DFT results

At the LC-ωPBE-D3(BJ)/SMD//B3LYP-D4 with no outer waters level, the aqueous-phase ligand exchange [Ce(H2PO4)(H2O)7]²⁺ + H2PO4⁻ → [Ce(H2PO4)2(H2O)6]⁺ + H2O (ligand, in any protonation state: phosphate) (remark: the same calculation in ωB97M-V/SMD missed its lab check; the method's mean absolute error on like measurements is 10.4 log units) shows a log stability constant (log₁₀ K) at 25 °C of 9.1. At the PBEsol ΔSCF on r2SCAN+rVV10 geometries level, a Cl atom (in Cl2Mo; bonded to Mo; Cl-Mo 2.24 Å) of the adsorbed product of the step O-H* + (O)2MoCl3* → (O)3MoCl2* + HCl (earlier: MoCl5 binds at O-H and loses Cl as HCl, then the grafted group loses Cl as HCl to another O-H) on a-SiO2 functionalized with OH at 4.1 groups/nm² (at a coverage of 0.69/nm²) (remark: not checked against measurements; one small patch, and a learned potential made the glass; the surface is metastable, as it has a lower form; the product may have lower forms) shows a chemical shift ΔEb of the chlorine 2p3/2 binding energy relative to chlorine bonded to hydrogen in HCl vapour of -2.02 eV. According to r2SCAN meta-GGA, N on P's site next to interstitial H in zinc-blende GaP [F-43m] (charge -1, C2v symmetry, local vibrational mode: the 5th highest of 6) (remark: the cell may be too small) has a harmonic wavenumber ν̃ of 500 cm⁻¹, a harmonic frequency with the defect's H replaced by D of 493 cm⁻¹ and a ν̃_harm (¹⁴N → ¹⁵N at the defect's N) of 485 cm⁻¹. According to r2SCAN meta-GGA, GaP (space group F-43m) doped with 7.7×10²⁰ cm⁻³ C occupying 3.12% of the Ga sublattice (periodic dopants in charge state q = 0, undoped lattice parameters from r2SCAN, w/o SOC) (remark: not checked against measurements) has an energy separation of the L valley from the lowest conduction band minimum in the undoped crystal of 0.184 eV, an energy of the zone-centre electron valley measured from the conduction-band edge, without doping of 0.486 eV and a shift of the Γ-point conduction band valley relative to EC after doping of 0.050 eV. According to HSE06 hybrid DFT, a vacancy of Ti in tetragonal SrTiO3 [I4/mcm] (net spin 0 μB at charge -2 and 1 μB at charge -3, in a metastable form at charge -2) (remark: one charge is never the lowest (negative U); one vibration describes it poorly; depends on the cell's size; may include a distortion of the host itself; such values missed their lab check) has an effective phonon energy ħΩ in charge state -2, along the -2/-3 configuration coordinate of 59 meV and an effective phonon energy ħΩ in charge state -3, along the -2/-3 configuration coordinate of 26 meV. According to RPBE//r2SCAN+rVV10, a neutral S atom on Si's site in −3.0% biaxially strained Si(001)-2×1 with H termination (2.22 nm² surface cell) (remark: r2SCAN+rVV10 missed its lab check; a carrier lies partly on the slab's underside) has a fourth-layer under-dimer-row segregation energy relative to the ninth layer, negative if favourable of 0.08 eV and an E(layer 6) − E(layer 9), negative if favorable of -0.01 eV. At the r2SCAN meta-GGA level, an In atom (bonded to 6 O; 3.75 Å from the defect) at an O vacancy holding two H (charge +2; as one H on metal and a hydroxyl; the missing O was bonded to 4 In; nearest metals In at 2.1 Å, In at 2.1 Å, In at 2.4 Å, In at 2.6 Å and In at 3.5 Å) in amorphous In2O3 (remark: such values missed their lab check, which had only other elements; a learned potential made the glass) shows a ¹¹⁵In C_Q of -311 MHz and an asymmetry parameter η of the electric field gradient tensor of 0.32. At the HSE06 hybrid DFT level, a calcium atom occupying an aluminum lattice site next to a germanium atom occupying an aluminum lattice site in α-Al2O3 (charge -1, spin 1/2, about C3 symmetry, nucleus: O with 2 Al at 1.82 to 1.84 Å, 1 Ge at 2.02 Å and 1 Ca at 2.29 Å, 2.02 Å from the atom with the most spin, mean of 3 alike) (remark: this charge is never the stable one) shows a Fermi contact hyperfine coupling a_iso of ¹⁷O of -62.3 MHz, an anisotropic ¹⁷O hyperfine coupling constant b (A∥ = a + 2b) of -10.5 MHz, a ¹⁷O quadrupole coupling constant of 3.97 MHz, a ηQ of 0.56, a Voronoi spin population of the atom of 0.062 electrons and a site-projected net spin of s character (PAW sphere) of 0.007 electrons. According to optB88-vdW//rev-vdW-DF2, AlCl/θ-CuAl2(101) (Al/Cu-terminated) (1.41 nm² surface supercell) (remark: not checked against measurements; lies above a mixture of thinner and denser layers in rev-vdW-DF2) has an average binding energy per adsorbate at 2.8 per nm², with negative meaning bound of -1.86 eV. According to HSE06 hybrid DFT, a boron atom occupying a carbon lattice site next to a boron atom occupying a carbon lattice site in 3C-SiC [F-43m] (3C polytype, charge +1, spin 1/2, about Cs symmetry, nucleus: Si with 3 C at 1.88 to 1.89 Å and 1 B at 1.94 Å, 1.94 Å from the atom with the most spin, mean of 2 alike) (remark: probably depends on the cell's size) has a Voronoi spin population of the atom of 0.001 electrons, a site-projected net spin of s character (PAW sphere) of -0.001 electrons, a local p-channel spin population (PAW-sphere projection) of -0.001 electrons and an atomic d spin population ρd (PAW sphere) of 0.003 electrons. At the r2SCAN ΔSCF on r2SCAN+rVV10 geometries level, a C atom (in C2H5; bonded to 2 H and C, and to Zn of the surface) of the adsorbed product of the step ZnEt2 → ZnEt* + Et* on clean (10-10) surface of wurtzite ZnO (at a coverage of 0.75/nm²) (remark: its lab check passed, but had no case like this; the product may have lower forms) shows a binding energy Eb of the carbon 1s level with respect to the vacuum level of the surface without adsorbates (calibrated to one measured line) of 288.19 eV. At the HSE06 hybrid DFT level, an aluminum atom occupying a titanium lattice site next to a magnesium atom occupying a titanium lattice site in rutile (TiO2) (charge 0, spin 1/2, about C1 symmetry, nucleus: Ti with 6 O at 1.79 to 2.23 Å, 2.23 Å from the atom with the most spin) (remark: a lower, rearranged state exists) shows a principal value of A(⁴⁷Ti) with the smallest magnitude of 0.63 MHz, an intermediate-magnitude principal value of the ⁴⁷Ti hyperfine tensor of 0.93 MHz, a principal titanium-47 hyperfine parameter of greatest magnitude of 1.04 MHz and a core contribution to A_iso(⁴⁷Ti) of -0.24 MHz.